Simulation summary

Y2RhAgGa4 (Amm2) was studied in r2SCAN, where its interband ε2 (3 eV) equals 14 and its interband ε2 (5 eV) equals 9.1.
Within r2SCAN+rVV10, AuSe4S2Br2 (P-1) is found to have an electron density of states mass of 4.2 m_e, an effective density of conduction states at 300 K of 2.2e+20 per cm³, a distance to the next conduction band of its spin of 0.68 eV, a hole mass of 2.5 m_e, a hole density of states mass of 6.1 m_e and an effective density of valence states at 300 K of 3.8e+20 per cm³.